First-principles data

Within r2SCAN+rVV10 on rev-vdW-DF2 geometries, an ordered monolayer of the phosphonic acid C11H26NO3P (R-PO(OH)2 → RPO3H* + H*, R = 11-aminoundecyl, H* on a surface anion) on bare rutile TiO2(110) (3.49 × 10¹⁴ molecules/cm², 2 per cell) (remark: this kind of calculation missed its lab check; sensitive to the slab's thickness; such changes were mostly too negative; protons moved, so the layer isn't quite the equation's product) is found to have a change in work function on coating (the step in the vacuum level, with no band bending) of -2.33 eV. Within rev-vdW-DF2, H2 adsorbed on Mo(321) already carrying 6.3 I adatoms per square nanometre (surface cell area 1.11 nm²) (remark: this method missed its lab check on clean surfaces; an adsorbed state may be short-lived) is found to have an adsorption energy (negative if bound) of -0.05 eV. Iridium substituting for hafnium (IrHf) in monoclinic HfO2 (charge 0, spin 1/2, about C1 symmetry, nucleus: Ir with 6 O at 1.94 to 2.13 Å, part of the defect and with the most spin) was studied in r2SCAN on HSE06 geometries (remark: transition-metal guests' couplings missed their lab check; the orbital term is left out, and may be large; the isotropic part lacks core polarization; in a test radical the isotropic part was over 25% off the all-electron value), where its axial ¹⁹³Ir hyperfine coupling b (A∥ = a + 2b) equals -16.1 MHz. Within binary-encounter-Bethe (BEB) theory on G0W0 levels//ωB97X-D3(BJ), gaseous CF2Cl (name: chlorodifluoromethyl radical) (remark: not checked against measurements) is found to have a total electron-impact ionization cross section at 100 eV of 6.97 Å², a total electron-impact ionization cross section at 200 eV of 6.01 Å², a total electron-impact ionization cross section at 500 eV of 3.78 Å² and a total electron-impact ionization cross section at 1000 eV of 2.36 Å². The nitrogen–fluorine complex (NO–FO) in rutile SnO2 (space group P42/mnm) (charge 0, C2v symmetry, local vibrational mode: the 3rd highest of 3, in a phonon gap) was studied in HSE06 at r2SCAN's lattice (remark: its lab check passed, but had no case like this), where its harmonic wavenumber equals 414 cm-1. the fourth transition state in the aqueous cleavage of the Si-N bond of SiF3-NHSi(NH2)3 (a cluster model of silicon nitride) by F⁻ (3 further explicit waters, etchant at 1 mol/L, associative path; at this point: H transfer) was studied in ωB97M-V/SMD//B3LYP-D4, where its Si-N Wiberg bond order (bond to the leaving group) equals 0.46, its intrinsic atomic orbital charge on the central Si equals 1.94 e and its intrinsic atomic orbital charge on the leaving N equals -1.05 e. the intermediate in the aqueous cleavage of the Si-O bond of Si(CH3)(OH)2-OSiH3 (a cluster model of a low-k organosilicate) by acid hydrolysis with H3O⁺ (6 further explicit waters, etchant at 1 mol/L, associative path; at this point: adduct) was studied in ωB97M-V/SMD//B3LYP-D4, where its Si-O Wiberg bond order (bond to the leaving group) equals 0.35, its intrinsic atomic orbital charge on the central Si equals 1.78 e and its intrinsic atomic orbital charge on the leaving O equals -0.84 e. Ir(MeCp)(cod) adsorbed on Ir(111) precovered with 7.4 O per nm² (1.61 nm² cell, cod: 1,5-cyclooctadiene) was studied in RPBE//rev-vdW-DF2 (remark: the same calculation in rev-vdW-DF2 missed its lab check on clean surfaces; includes a transfer of charge that depends on the cell, and is probably overstated; it binds differently on the clean surface), where its change in adsorption energy from the clean surface (positive if weaker) equals -0.25 eV. Within LAK on r2SCAN geometries, an O atom (bonded to 1 In and 3 Zn; 3.52 Å from the defect) at interstitial H (charge -1; as a hydroxyl; nearest metals Zn at 2.5 Å, Zn at 2.6 Å, Zn at 2.7 Å, Zn at 2.7 Å and Zn at 2.8 Å) in non-crystalline In-Zn oxide of metal composition In:Zn = 1:3 (remark: such values missed their lab check; a learned potential made the glass; it may ionize in a larger cell; metals trap two of the electrons, and in HSE06 such forms are almost never as stable as charge +1; includes a lasting rearrangement of the glass) is found to have a quadrupole coupling C_Q of ¹⁷O of -1.59 MHz. *MoI4 + *Si → *MoI3 + *SiI on MoSi2(110), tetragonal, Mo/Si-terminated was studied in optB88-vdW//rev-vdW-DF2 (remark: this method puts whole depositions too far uphill), where its reaction energy (each species adsorbed separately) equals 0.66 eV. Within G0W0@ωB97X-D3(BJ)//ωB97X-D3(BJ), gaseous BCl(OEt) (name: chloro(ethoxo)boron) (remark: not checked against measurements) is found to have a binding energy of occupied level 1 (counted from the highest, with levels of like energy grouped) of 8.5 eV, a binding energy of occupied level 2 (counted from the highest, with levels of like energy grouped) of 11.8 eV, a binding energy of occupied level 3 (counted from the highest, with levels of like energy grouped) of 12.0 eV, a binding energy of occupied level 4 (counted from the highest, with levels of like energy grouped) of 12.3 eV, a binding energy of occupied level 5 (counted from the highest, with levels of like energy grouped) of 12.8 eV and a binding energy of occupied level 6 (counted from the highest, with levels of like energy grouped) of 13.0 eV. Nb_6/1T-PtSe2 (monolayer) (lowest-energy structure found, unreacted with the surface) was studied in PBEsol (remark: the same calculation in r2SCAN+rVV10 missed its lab check; a much lower form may have been missed; a larger cell may hold a lower, longer shape; rests on an intact structure that is metastable against reacting with the surface; the flat form isn't level), where its energy per atom relative to the bulk metal equals 2.02 eV and its energy to split into adsorbed clusters of 3 and 3 atoms equals 2.31 eV. the reaction Hf(NH2)(Cp)* → Hf(NH2)* + (Cp)* on Hf/N-terminated HfN(100) was studied in r2SCAN+rVV10//rev-vdW-DF2 (remark: the same calculation in rev-vdW-DF2 missed its lab check; the saddle has no imaginary mode on a rigid slab; close to its periodic image, so may depend on the cell's size; DFT didn't follow the whole path), where its activation barrier from the adsorbed reactant equals 1.76 eV. Within rev-vdW-DF2, C2H5 adsorbed on a Ru(0001) slab already carrying 3.1 Me-amd per nm² (1.59 nm² cell, Me-amd: N,N'-dimethylacetamidinate) is found to have a net Bader charge on the adsorbate of -0.31 e, a work function change on adsorption of 0.08 eV and a highest harmonic wavenumber of the adsorbate of 3014 cm-1. A Zn atom (bonded to 5 O at 2.03 to 2.08 Å) (the higher in coupling of 2 such) in amorphous In-Ga-Zn oxide (In:Ga:Zn = 5:1:6) (defect-free, quenched sample 5) was studied in r2SCAN with semicore states (remark: such values missed their lab check; a learned potential made the glass), where its quadrupole coupling C_Q of ⁶⁷Zn equals 24.6 MHz. Within transition-state theory on r2SCAN+rVV10, the reaction Si-O + H2S → Si-SH + H-O of one molecule with one Si-O bond in amorphous SiO2 with one OH group per six Si atoms (Si36O75H6 model) (attack at the Si of one SiO4 unit, 1.59 Å bond taken as typical, leaving O shared by 2 Si with a bridging angle of 172°) (remark: not checked against measurements; the glass is a bond-switching model; the attacked bond doesn't fully break; no tunnelling or back reaction) is found to have a log10 of the prefactor in s⁻¹ (including the zero-point term, 900 °C) of 12.0.